formula & space group & method & result \\
\hline
rhombohedral BiAg3Se3 & No. 148 & r2SCAN+rVV10 & electron mass m* in the basal (ab) plane 0.27 mₑ; electron effective mass along c 0.31 mₑ \\
NaAl2WO6 & C2/c & r2SCAN+U & electron effective mass along c 3.0 mₑ \\
tetragonal TaZrCrO6 & No. 102 & r2SCAN+U & electron mass m* in the basal (ab) plane 2.0 mₑ; electron effective mass along c 1.0 mₑ \\
NaBa3FeO6 & R-3c & r2SCAN+U & electron mass m* in the basal (ab) plane 13 mₑ; electron effective mass along c 15 mₑ \\
monoclinic Ga2HgBr8 & No. 12 & r2SCAN+rVV10 & electron effective mass along a direction 9° from [100] 0.59 mₑ; electron m* (∥ b) 0.93 mₑ; conduction-band effective mass at 9° from the normal to the (001) plane 1.3 mₑ \\
trigonal RbCs2As2Cl9 & No. 164 & r2SCAN+rVV10 & electron mass m* in the basal (ab) plane 0.57 mₑ; electron effective mass along c 0.60 mₑ \\
monoclinic C8H20Br2N2 & No. 14 & r2SCAN+rVV10 & electron m* (∥ b) 0.72 mₑ; me* at 9° from [101] 1.1 mₑ; me* at 25° from [10−1] 7.2 mₑ \\
monoclinic C8H6Br2Cu2N4 & No. 14 & r2SCAN+rVV10 & effective electron mass at 17° to the c direction 2.6 mₑ; electron effective mass at 17° from the normal to the bc plane 5.9 mₑ; electron m* (∥ b) 9.0 mₑ \\